Within ωB97M-V//r2SCAN+rVV10, the etch step (*Si)2(*SiH)SiH + HBr(g) → (*Si)2SiHBr + *SiH2 (HBr breaking the Si-Si dimer bond) on Si(100)-(2×1):H with one H on each dimer atom (1.18 nm² supercell) (remark: not checked against measurements) is found to have an E_ads before reaction (negative = bound) of -0.16 eV and a reaction energy relative to the separated reactants of -1.05 eV.